DFT results

According to DFT (PBEsol), PtV3B4 in Pmmm, #47 ((001) in-plane biaxial strain of +1.5%) has a density of states within about 0.2 eV of the Fermi level of 0.775 states/eV per atom, an energy relative to the unstrained cell of 5.062 meV/atom and a mean in-plane stress, positive in tension of 6.093 GPa.
At the DFT (PBEsol) level, Al3CuRh4 in Pmmm, #47 (external pressure of 1.5 GPa) shows a volume of 12.9 Å³ per atom.